DFT results

Task: estimate the PBEsol result for CuScHf in P4/mmm.
Answer: ρ × λ parallel to the c axis 14.97 10⁻¹⁶ Ω m², ν_VRH 0.340, longitudinal sound speed in the polycrystalline material 4.117 km/s, transverse acoustic velocity v_T in polycrystalline form 2.028 km/s and θ_D^el 257.2 K

Q: What does PBEsol give for Ni2KSe2 in I4/mmm (at a pressure of 8 GPa)?
A: The ρ × λ parallel to the c axis is 25.16 10⁻¹⁶ Ω m².

Task: estimate the r²SCAN result for RhSrGe3 in I4mm.
Answer: ρ × λ parallel to the c axis 14.74 10⁻¹⁶ Ω m²

Task: estimate the r²SCAN result for Mo3TaHf2 in P4mm.
Answer: ρ × λ parallel to the c axis 20.31 10⁻¹⁶ Ω m²

Q: What does r²SCAN give for Al5Co in P4/mmm?
A: The ρ × λ parallel to the c axis is 13.34 10⁻¹⁶ Ω m².

Task: estimate the r²SCAN result for LaPt2CuSi2 in P-3m1 (on the lattice of LaPt2PdSi2).
Answer: ρ × λ parallel to the c axis 21.36 10⁻¹⁶ Ω m²

Q: What does r²SCAN give for Zn3HfAl2 in P4/mmm?
A: The ρ × λ parallel to the c axis is 46.28 10⁻¹⁶ Ω m².

Task: estimate the r²SCAN result for AgMgSr4 in P4/mmm (constrained to the Ca4MgAg lattice).
Answer: ρ × λ parallel to the c axis 19.18 10⁻¹⁶ Ω m²

Q: What does PBEsol give for Al3ZnSc2 in R-3m?
A: The ρ × λ parallel to the c axis is 9.950 10⁻¹⁶ Ω m², the ν_VRH is 0.199, the longitudinal sound speed in the polycrystalline material is 7.003 km/s, the transverse acoustic velocity v_T in polycrystalline form is 4.292 km/s and the θ_D^el is 545.3 K.

Task: estimate the r²SCAN result for GaZn5 in P-3m1.
Answer: ρ × λ parallel to the c axis 7.720 10⁻¹⁶ Ω m²

Q: What does r²SCAN give for AlCdPt2 in P4/mmm?
A: The ρ × λ parallel to the c axis is 10.31 10⁻¹⁶ Ω m².

Q: What does BEEF-vdW give for CuIrLi4 in I422?
A: The ρ × λ parallel to the c axis is 14.68 10⁻¹⁶ Ω m².

Q: What does r²SCAN give for NiCuTa in P63/mmc?
A: The ρ × λ parallel to the c axis is 6.010 10⁻¹⁶ Ω m².

Q: What does r²SCAN give for Ag5Sc in P4/mmm?
A: The ρ × λ parallel to the c axis is 9.666 10⁻¹⁶ Ω m².

Task: estimate the r²SCAN result for NbSi2C3 in I-4m2.
Answer: ρ × λ parallel to the c axis 33.18 10⁻¹⁶ Ω m²

Q: What does r²SCAN give for CuNiTi4 in P4/mmm?
A: The ρ × λ parallel to the c axis is 37.17 10⁻¹⁶ Ω m².